First-principles data

[GGA-PBEsol] trigonal SrY2S3 in P-3m1, no. 164, P-3m1 chemical order, 33% hetero-pairs: computed band gap = 0.00 eV
[HSE] trigonal IrGe4 in P3121, no. 152, under uniaxial strain of +1% in the [11-20] direction: computed band gap = 0.00 eV